Q: What does r2SCAN give for tetragonal ScVRh$_4$Ga$_2$ (P4/mmm)?
A: The interband ε$_2$ averaged over 800–2500 nm is 29.

Task: estimate the r2SCAN result for YIrSi (P4/nmm).
Answer: interband ε$_2$ averaged over 800–2500 nm 26